DFT results

| Formula | Case | Functional | Remark | QCC C_Q for In-115 [MHz] |
|---|---|---|---|---|
| amorphous InGaZnO4 with a low mass density of 5.24 g cm⁻³ | In atom (bonded to 5 O; to 6 O without the defect; 3.39 Å from the defect) at an O vacancy (charge +2; the missing O was bonded to 1 Ga and 2 Zn; nearest metals Zn at 2.1 Å, Zn at 3.1 Å, Zn at 3.3 Å, Zn at 3.4 Å and In at 3.4 Å) | LAK on r2SCAN geometries | such values missed their lab check, which had only other elements; a learned potential made the glass; includes a lasting rearrangement of the glass | -250 |